Simulation summary

With r2SCAN meta-GGA, we obtain for Ir in an interstitial position (Irᵢ) in β-silicon nitride (defect charge of -3) a mean QTAIM charge q(N) of 2 atoms 2.9 Å from the centre of the defect of -2.28 e, a mean QTAIM charge q(N) of 2 atoms 3.0 Å from the centre of the defect of -2.29 e, a q_Bader(Si) for one atom 3.2 Å from the defect center of 3.07 e, a mean QTAIM charge q(N) of 2 atoms 3.2 Å from the centre of the defect of -2.32 e, a q_Bader(Si) for one atom 3.3 Å from the defect center of 3.07 e and a mean QTAIM charge q(N) of 3 atoms 4.1 Å from the centre of the defect of -2.28 e.